First-principles data

At the r2SCANh level, Ba2ZrS4 [I4/mmm] shows a calculated least direct gap of 1.62 eV.